When a neutral Si vacancy (site 3 of 7) in PdNi7GeSi7 (Pm) (32 atoms per supercell, pure elements as reference) is calculated with r2SCAN, the formation energy E_f is 1.72 eV.

We ran MACE-MPA-0 (machine-learned potential) on a neutral Nb vacancy in NbW3S6Se2 (P3m1) (48-atom cell, from the pure elements) (remark: doubtful: it includes the strain energy of another functional's geometry) and found that its formation energy E_f is 5.78 eV.

When a neutral K vacancy in KAgF4 (potassium tetrafluoroargentate(III)) (I4/mcm) (24 atoms per supercell, pure elements as reference) is calculated with TM (remark: doubtful: it includes the strain energy of another functional's geometry), the formation energy E_f is 7.19 eV.

We ran PBEsol on a neutral Si vacancy (site 2 of 2) in NaPd3Si2 (Imm2) (36-atom cell, from the pure elements) and found that its formation energy E_f is 2.33 eV.